Q: What does r2SCAN molecular dynamics give for the recoil ejection of GeH from the surface of hydrogen-terminated Si<sub>0.5</sub>Ge<sub>0.5</sub> (100) in the 2×1 reconstruction with singly capped dimer atoms (kick 50° from the outward normal at a random open azimuth to the group GeH as a whole, which has 2 Ge-Ge and 1 Ge-Si bonds to the surface and whose Ge lies 1.45 Å below the highest atom, 1.22 nm² cell at 0 K, one trajectory after a recoil of 9.039 eV)?
A: The rise of the GeH (at 18.22 fs) is 0.55 Å, the rise of the GeH (at 35.04 fs) is 1.01 Å, the rise of the GeH (at 57.9 fs) is 1.52 Å, the rise of the GeH (at 86.99 fs) is 2.02 Å, the rise of the GeH (at 119.75 fs) is 2.51 Å and the rise of the GeH (at 160.01 fs) is 3.01 Å.